First-principles data

ZrVPt6 in P4/mmm | r2SCAN | ⟨V_Bader⟩(Zr) 11.3 Å³ | ⟨V_Bader⟩(V) 9.4 Å³ | ⟨V_Bader⟩(Pt) 17.3 Å³
Y3Ir3Zn in Cmcm | r2SCAN | Im ε_inter at ħω = 3 eV 13 | Im ε_inter at ħω = 5 eV 7.7
ScFeP in P21/m | r2SCAN | average net Bader charge per Sc atom 1.54 e | average net Bader charge per Fe atom 0.08 e | average net Bader charge per P atom -1.62 e
Pr2Br5 in P21/m | HSE06 (remark: 4f levels left out) | computed Eg^dir 1.07 eV